Calculated properties

Formula, Symmetry, Case, Theory, Remark, Result
tetragonal AuPt₂Zn, #119, -3% (001) biaxial strain, HSE06 hybrid DFT, -, density of states within about 0.2 eV of the Fermi energy 0.428 states/eV per atom; mean Fermi velocity ⟨vF⟩ 6.338 10⁵ m/s; E_strained − E_unstrained 13.23 meV per atom; mean in-plane normal stress in the tension-positive convention -5.020 GPa
cubic TaNi₅, #216, +2.4% strain applied along the [111] axis, r2SCAN meta-GGA, without LO-TO splitting, highest-frequency Γ mode without LO–TO splitting 455 cm^-1
monoclinic ZnSiAsSb, #9, -, PET-MAD-S 1.6 (machine-learned potential), -, shear modulus (VRH average) 37.53 GPa; Young's modulus E in the Hill approximation 93.20 GPa; VRH Poisson's ratio 0.242; vL (polycrystal) 4.720 km/s; shear sound speed (polycrystalline) 2.754 km/s; Debye temperature from elastic wave velocities 313.8 K
NaLuO2, P63/mmc, -1% uniaxial strain along [1-100], r2SCAN meta-GGA, -, mean lateral strain ε_lat 0.187 %
rutile germanium(IV) oxide, -, -0.75% (110) biaxial strain, rigid-ion Morse (force field), -, E_strained − E_unstrained 2.148 meV per atom; mean in-plane normal stress in the tension-positive convention -4.949 GPa
monoclinic Ca₄Pd₄ZnAg, #12, -, HSE06 hybrid DFT, -, density of states within about 0.2 eV of the Fermi energy 0.315 states/eV per atom
tetragonal NbRhPtCu, #119, -, SevenNet-0 (machine-learned potential), -, lowest zone-center optical phonon frequency (negative if imaginary) 83.49 cm^-1
tetragonal TiPtZn, #99, -, r2SCAN meta-GGA, -, electron-phonon resistivity at 300 K 39.7 μΩ·cm